Relaxed structures from a DFT study of SiH3CH3 adsorbed on Si-terminated NbSi2(10-12) precovered with 5.2 I per nm²

They can include metastable forms and reference structures, such as a clean host or a free molecule. Learned potentials proposed many of the starting structures, and made any amorphous part.

A slab (CH6I8Nb27Si61), relaxed in rev-vdW-DF2 with the first 45 atoms held:
103
Lattice="14.3393 0 0 -4.658 10.7008 0 0 0 25" pbc="T T F"
Si 10.837 1.617 6
Si 6.56 2.243 6.037
Si -0.275 5.184 6
Si 9.787 5.81 6.037
Si 2.952 8.751 6
Si -1.325 9.377 6.037
Si 13.782 0.504 6.487
Si 2.67 4.071 6.487
Si 5.897 7.638 6.487
Nb 8.364 0.541 6.881
Si 4.105 1.081 6.863
Nb 11.592 4.108 6.881
Si 7.332 4.648 6.863
Nb 0.479 7.674 6.881
Si 10.559 8.215 6.863
Nb 0.284 2.986 7.313
Nb 3.511 6.553 7.313
Nb 6.738 10.12 7.313
Nb 1.702 0.082 7.744
Nb 4.929 3.648 7.744
Nb 8.156 7.215 7.744
Si 9.119 3.031 7.763
Si -1.993 6.598 7.763
Si 1.234 10.165 7.763
Si 12.238 1.901 8.138
Si 1.126 5.468 8.138
Si 4.353 9.035 8.138
Si 6.803 2.023 8.588
Si 2.526 2.649 8.626
Si 10.03 5.59 8.588
Si 5.753 6.216 8.626
Si -1.082 9.157 8.588
Si 8.981 9.783 8.626
Si 9.748 0.911 9.076
Si -1.364 4.478 9.076
Si 1.863 8.045 9.076
Nb 4.331 0.947 9.47
Si 0.071 1.487 9.451
Nb 7.558 4.514 9.47
Si 3.298 5.054 9.451
Nb 10.785 8.081 9.47
Si 6.525 8.621 9.451
Nb 10.589 3.393 9.901
Nb -0.523 6.96 9.901
Nb 2.704 10.526 9.901
Nb 12.008 0.494 10.28
Si 5.092 3.434 10.326
Nb 0.903 4.074 10.289
Si 8.323 7.001 10.323
Nb 4.127 7.636 10.286
Si -2.787 10.566 10.323
Si 8.221 2.296 10.706
Si 11.452 5.86 10.708
Si 0.339 9.433 10.704
Si 12.833 3.052 11.117
Si 1.726 6.637 11.149
Si 4.952 10.202 11.147
Si 2.685 2.412 11.24
Si 5.915 5.977 11.239
Si 9.144 9.547 11.238
Si 5.736 1.31 11.749
Si 8.953 4.88 11.741
Si -2.148 8.446 11.746
Nb 0.277 1.383 11.998
Nb 3.505 4.957 11.993
Nb 6.732 8.522 11.993
Si 10.487 1.858 12.181
Si -0.622 5.429 12.186
Si 2.588 8.989 12.177
Nb 3.352 0.207 12.437
Nb 6.575 3.774 12.441
Nb 9.805 7.344 12.438
Nb 8.005 0.81 12.842
Nb 0.122 7.951 12.84
Si 12.253 0.309 12.905
Si 1.185 3.94 12.917
Nb 11.212 4.395 12.865
Si 4.394 7.495 12.904
Si 4.208 2.754 13.113
Si 7.445 6.327 13.11
Si -3.659 9.888 13.105
Si -1.2 2.854 13.524
Si 8.907 3.104 13.509
Si -2.197 6.695 13.514
Si 1.024 10.253 13.514
Si 2.156 6.502 13.734
Si 5.307 9.98 13.735
I 3.128 1.508 15.135
I 6.388 5.09 15.109
I 9.625 8.651 15.117
I 6.926 0.464 15.561
I 10.13 4.046 15.587
I -0.937 7.597 15.565
H 12.705 1.518 15.708
I 2.636 5.968 16.185
I 5.767 9.356 16.17
H 0.495 3.553 16.524
H -1.085 4.252 16.936
Si 13.198 1.766 17.108
C -0.363 3.467 17.208
H -0.14 0.699 17.419
H 12.039 1.63 18.038
H 0.001 3.678 18.225

A slab (CH6I8Nb27Si61), relaxed in rev-vdW-DF2 with the first 45 atoms held:
103
Lattice="14.3393 0 0 -4.658 10.7008 0 0 0 25" pbc="T T F"
Si 10.837 1.617 6
Si 6.56 2.243 6.037
Si -0.275 5.184 6
Si 9.787 5.81 6.037
Si 2.952 8.751 6
Si -1.325 9.377 6.037
Si 13.782 0.504 6.487
Si 2.67 4.071 6.487
Si 5.897 7.638 6.487
Nb 8.364 0.541 6.881
Si 4.105 1.081 6.863
Nb 11.592 4.108 6.881
Si 7.332 4.648 6.863
Nb 0.479 7.674 6.881
Si 10.559 8.215 6.863
Nb 0.284 2.986 7.313
Nb 3.511 6.553 7.313
Nb 6.738 10.12 7.313
Nb 1.702 0.082 7.744
Nb 4.929 3.648 7.744
Nb 8.156 7.215 7.744
Si 9.119 3.031 7.763
Si -1.993 6.598 7.763
Si 1.234 10.165 7.763
Si 12.238 1.901 8.138
Si 1.126 5.468 8.138
Si 4.353 9.035 8.138
Si 6.803 2.023 8.588
Si 2.526 2.649 8.626
Si 10.03 5.59 8.588
Si 5.753 6.216 8.626
Si -1.082 9.157 8.588
Si 8.981 9.783 8.626
Si 9.748 0.911 9.076
Si -1.364 4.478 9.076
Si 1.863 8.045 9.076
Nb 4.331 0.947 9.47
Si 0.071 1.487 9.451
Nb 7.558 4.514 9.47
Si 3.298 5.054 9.451
Nb 10.785 8.081 9.47
Si 6.525 8.621 9.451
Nb 10.589 3.393 9.901
Nb -0.523 6.96 9.901
Nb 2.704 10.526 9.901
Nb 12.001 0.498 10.269
Si 5.086 3.419 10.323
Nb 0.894 4.065 10.292
Si 8.321 6.998 10.327
Nb 4.123 7.628 10.281
Si -2.798 10.581 10.338
Si 8.218 2.299 10.702
Si 11.45 5.868 10.702
Si 0.335 9.431 10.729
Si 1.725 6.62 11.148
Si 4.952 10.195 11.142
Si 2.685 2.409 11.24
Si 12.841 3.087 11.153
Si 5.913 5.972 11.229
Si 9.134 9.545 11.207
Si 5.741 1.302 11.73
Si 8.952 4.889 11.732
Si -2.143 8.446 11.736
Nb 0.252 1.392 12.017
Nb 3.512 4.935 11.992
Nb 6.724 8.516 11.991
Si 10.49 1.848 12.207
Si -0.624 5.403 12.195
Si 2.588 8.982 12.183
Nb 6.558 3.772 12.424
Nb 9.804 7.353 12.44
Nb 3.332 0.205 12.542
Nb 8.012 0.814 12.832
Nb 11.206 4.401 12.822
Nb 0.135 7.937 12.848
Si 12.24 0.229 12.879
Si 1.18 3.848 12.914
Si 4.369 7.443 12.893
Si 7.427 6.314 13.109
Si -3.706 9.896 13.1
Si 4.204 2.72 13.194
Si 8.888 3.143 13.494
Si -2.189 6.69 13.497
Si 1.03 10.253 13.536
Si 12.841 2.565 13.713
Si 2.079 6.38 13.719
Si 5.194 9.85 13.714
H -1.919 10.318 14.236
H 4.08 2.756 14.85
Si 3.267 1.205 14.961
I 6.277 5.086 15.079
I 9.606 8.644 15.119
I 7.008 0.519 15.54
H 1.202 2.556 15.474
I 10.006 4.296 15.5
I -0.949 7.55 15.57
H 4.246 0.687 15.952
C 1.836 1.821 15.98
I 12.645 1.661 16.124
I 5.58 9.078 16.12
I 2.496 5.76 16.167
H 1.207 0.96 16.253
H 2.234 2.268 16.903

A slab (CH6I8Nb27Si61), relaxed in rev-vdW-DF2 with the first 45 atoms held:
103
Lattice="14.3393 0 0 -4.658 10.7008 0 0 0 25" pbc="T T F"
Si 10.837 1.617 6
Si 6.56 2.243 6.037
Si -0.275 5.184 6
Si 9.787 5.81 6.037
Si 2.952 8.751 6
Si -1.325 9.377 6.037
Si 13.782 0.504 6.487
Si 2.67 4.071 6.487
Si 5.897 7.638 6.487
Nb 8.364 0.541 6.881
Si 4.105 1.081 6.863
Nb 11.592 4.108 6.881
Si 7.332 4.648 6.863
Nb 0.479 7.674 6.881
Si 10.559 8.215 6.863
Nb 0.284 2.986 7.313
Nb 3.511 6.553 7.313
Nb 6.738 10.12 7.313
Nb 1.702 0.082 7.744
Nb 4.929 3.648 7.744
Nb 8.156 7.215 7.744
Si 9.119 3.031 7.763
Si -1.993 6.598 7.763
Si 1.234 10.165 7.763
Si 12.238 1.901 8.138
Si 1.126 5.468 8.138
Si 4.353 9.035 8.138
Si 6.803 2.023 8.588
Si 2.526 2.649 8.626
Si 10.03 5.59 8.588
Si 5.753 6.216 8.626
Si -1.082 9.157 8.588
Si 8.981 9.783 8.626
Si 9.748 0.911 9.076
Si -1.364 4.478 9.076
Si 1.863 8.045 9.076
Nb 4.331 0.947 9.47
Si 0.071 1.487 9.451
Nb 7.558 4.514 9.47
Si 3.298 5.054 9.451
Nb 10.785 8.081 9.47
Si 6.525 8.621 9.451
Nb 10.589 3.393 9.901
Nb -0.523 6.96 9.901
Nb 2.704 10.526 9.901
Nb 12.012 0.501 10.286
Si 5.074 3.443 10.336
Nb 0.899 4.066 10.293
Si 8.311 6.979 10.326
Nb 4.126 7.641 10.305
Si -2.796 10.569 10.323
Si 8.253 2.27 10.706
Si 11.446 5.863 10.706
Si 0.333 9.425 10.691
Si 4.962 10.188 11.137
Si 12.829 3.071 11.155
Si 5.944 6.008 11.187
Si 1.733 6.604 11.157
Si 9.143 9.546 11.233
Si 2.68 2.417 11.265
Si 5.775 1.283 11.714
Si 8.966 4.859 11.719
Si -2.172 8.436 11.74
Nb 0.27 1.39 12
Nb 6.744 8.513 11.998
Si 2.545 8.99 12.124
Si 10.483 1.85 12.181
Nb 3.538 4.954 12.188
Si -0.65 5.431 12.185
Nb 3.361 0.187 12.421
Nb 9.796 7.335 12.425
Nb 6.576 3.822 12.476
Nb 8.031 0.782 12.829
Nb 11.207 4.382 12.842
Nb 0.095 7.963 12.826
Si 12.283 0.371 12.905
Si 1.134 3.939 12.935
Si 4.395 7.633 12.941
Si 4.279 2.639 13.098
Si 7.431 6.293 13.094
Si -3.668 9.893 13.099
Si 8.86 3.095 13.548
Si -2.23 6.681 13.511
Si 1.039 10.242 13.52
Si -1.094 2.94 13.744
Si 2.204 6.757 13.779
Si 5.401 10.049 13.758
H 3.707 4.95 14.113
H 7.362 3.676 14.174
Si 5.33 5.017 14.428
H 5.408 6.518 14.715
I 3.152 1.46 15.111
I 9.607 8.689 15.101
I -0.99 7.599 15.537
I 6.98 0.418 15.553
I 10.073 4.091 15.573
H 5.611 3.155 16.113
C 5.491 4.245 16.146
I -0.67 2.318 16.178
I 5.863 9.508 16.202
I 2.545 6.591 16.318
H 6.415 4.682 16.564
H 4.653 4.518 16.798

A slab (CH6I8Nb27Si61), relaxed in rev-vdW-DF2 with the first 45 atoms held:
103
Lattice="14.3393 0 0 -4.658 10.7008 0 0 0 25" pbc="T T F"
Si 10.837 1.617 6
Si 6.56 2.243 6.037
Si -0.275 5.184 6
Si 9.787 5.81 6.037
Si 2.952 8.751 6
Si -1.325 9.377 6.037
Si 13.782 0.504 6.487
Si 2.67 4.071 6.487
Si 5.897 7.638 6.487
Nb 8.364 0.541 6.881
Si 4.105 1.081 6.863
Nb 11.592 4.108 6.881
Si 7.332 4.648 6.863
Nb 0.479 7.674 6.881
Si 10.559 8.215 6.863
Nb 0.284 2.986 7.313
Nb 3.511 6.553 7.313
Nb 6.738 10.12 7.313
Nb 1.702 0.082 7.744
Nb 4.929 3.648 7.744
Nb 8.156 7.215 7.744
Si 9.119 3.031 7.763
Si -1.993 6.598 7.763
Si 1.234 10.165 7.763
Si 12.238 1.901 8.138
Si 1.126 5.468 8.138
Si 4.353 9.035 8.138
Si 6.803 2.023 8.588
Si 2.526 2.649 8.626
Si 10.03 5.59 8.588
Si 5.753 6.216 8.626
Si -1.082 9.157 8.588
Si 8.981 9.783 8.626
Si 9.748 0.911 9.076
Si -1.364 4.478 9.076
Si 1.863 8.045 9.076
Nb 4.331 0.947 9.47
Si 0.071 1.487 9.451
Nb 7.558 4.514 9.47
Si 3.298 5.054 9.451
Nb 10.785 8.081 9.47
Si 6.525 8.621 9.451
Nb 10.589 3.393 9.901
Nb -0.523 6.96 9.901
Nb 2.704 10.526 9.901
Nb 12.016 0.507 10.287
Si 5.095 3.434 10.323
Nb 0.9 4.07 10.286
Si 8.325 7 10.325
Nb 4.123 7.628 10.282
Si -2.792 10.568 10.327
Si 8.225 2.293 10.705
Si 11.451 5.866 10.704
Si 0.336 9.43 10.707
Si 12.839 3.072 11.148
Si 1.726 6.637 11.147
Si 4.944 10.175 11.113
Si 2.689 2.41 11.238
Si 5.914 5.978 11.24
Si 9.139 9.543 11.237
Si 5.725 1.311 11.741
Si 8.966 4.877 11.745
Si -2.15 8.442 11.749
Nb 0.276 1.39 11.994
Nb 3.503 4.954 11.992
Nb 6.731 8.514 12.001
Si 10.491 1.863 12.184
Si -0.639 5.425 12.178
Si 2.6 8.993 12.182
Nb 3.348 0.206 12.442
Nb 6.58 3.772 12.435
Nb 9.806 7.34 12.439
Nb 11.236 4.383 12.84
Nb 0.119 7.945 12.842
Si 12.309 0.388 12.912
Nb 7.987 0.83 12.859
Si 1.17 3.934 12.903
Si 4.373 7.457 12.915
Si 4.218 2.76 13.109
Si 7.453 6.315 13.105
Si -3.676 9.887 13.111
Si 8.917 3.127 13.515
Si -2.205 6.686 13.516
Si 5.338 10.094 13.515
Si 1.025 10.238 13.512
Si -1.054 2.959 13.74
Si 2.097 6.433 13.736
I 3.168 1.521 15.111
I 6.404 5.056 15.119
I 9.573 8.649 15.133
I 6.92 0.467 15.587
I 10.18 4.014 15.566
I -0.964 7.601 15.56
H 10.999 0.24 15.807
I -0.581 2.422 16.189
I 2.529 5.786 16.17
H 6.076 7.976 16.369
H 4.432 8.641 16.506
C 5.422 8.611 16.986
Si 6.156 10.326 17.165
H 7.491 10.269 17.832
H 9.917 0.528 17.95
H 5.303 8.122 17.965
